Simulation summary

aluminum monoselenide, 2D form by r2SCAN+SOC → hole mass (harmonic mean over directions) 2.874 m_e
Al₂GaN₃ in P3m1, -1% biaxial strain in the (0001) plane by GLLB-SC → hole mass (harmonic mean over directions) 0.787 m_e
ilmenite-type MnMgO₃ by PBEsol (remark: doubtful) → hole mass (harmonic mean over directions) 3.765 m_e
HfSn3S7Se in P3m1 by LDA → hole mass (harmonic mean over directions) 0.500 m_e
Sn3S4Se2 in Cm by PBE+D3(BJ) (remark: doubtful) → hole mass (harmonic mean over directions) 0.776 m_e
CuLiCl₂ in R-3m by r2SCAN+D3(BJ) → hole mass (harmonic mean over directions) 1.909 m_e
HfZrSiO₆ in P2, +3% uniaxial strain along [010] by LDA (remark: doubtful) → hole mass (harmonic mean over directions) 2.323 m_e
Si₅GeN₈ in Pm, +1.5% uniaxial strain along [100] by LDA → hole mass (harmonic mean over directions) 1.038 m_e
GeSiO₄ in I4₁md, +1% uniaxial strain along [110], other dimensions held by revPBE+D3(BJ) → hole mass (harmonic mean over directions) 1.364 m_e
silicon dioxide in Fd-3m, +2.4% uniaxial strain along [001] by GLLB-SC (remark: doubtful) → hole mass (harmonic mean over directions) 1.406 m_e
In2SeS in P-6m2 by LDA → hole mass (harmonic mean over directions) 0.149 m_e, shear modulus (Hill average) 16.11 GPa, Young's modulus (Hill average) 41.31 GPa, elastic constant C11 76.57 GPa, elastic constant C12 25.84 GPa
TiSi2C3 in P3m1, -4.5% biaxial strain in the (0001) plane, other dimensions held by PBE (remark: doubtful) → hole mass (harmonic mean over directions) 0.869 m_e
Ga₃In₂AlN₆ in Cm by PBE → hole mass (harmonic mean over directions) 0.340 m_e
NbTaAgLiO₆ in R3, +2% uniaxial strain along [1-100] by PW91 (remark: doubtful) → hole mass (harmonic mean over directions) 1.805 m_e
MnPO3 in C2/m by LDA+U (remark: doubtful) → hole mass (harmonic mean over directions) 3.324 m_e
InSc₂Y₂N₅ in C2/m by PBEsol → hole mass (harmonic mean over directions) 0.552 m_e
In9Ga3Se6TeS5 in P31m, -3% biaxial strain in the (0001) plane by PBEsol+D3(BJ) → hole mass (harmonic mean over directions) 0.295 m_e
chalcopyrite copper aluminum sulfide in I-42d, on the lattice of CuGaS2 by PBE+D3(BJ) → hole mass (harmonic mean over directions) 0.706 m_e [experiment: unstrained CuAlS2 (I-42d): hole mass = 1.1 m_e (single crystal, heavy holes, topmost valence band V1, from exciton translation mass 1.0-1.3, exciton reflectivity analysis)]
GaIn₃Se₂S₂ in P3m1 by rev-vdW-DF2 (remark: doubtful: the gap is so narrow that the bands may be inverted) → hole mass (harmonic mean over directions) 0.119 m_e
ZrHfSr₂O₆ in I4/m by PW91 (remark: doubtful) → hole mass (harmonic mean over directions) 2.422 m_e
CsGeBrI₂ in Cm by WC → hole mass (harmonic mean over directions) 0.106 m_e
cadmium gallate spinel by PBE+D3(BJ) (remark: doubtful) → hole mass (harmonic mean over directions) 1.406 m_e
SnGeSi2O8 in Pm by PBE+D3(BJ) → hole mass (harmonic mean over directions) 1.531 m_e
Hf₂YKO₆ in Amm2, at 15 GPa by PBEsol → hole mass (harmonic mean over directions) 1.392 m_e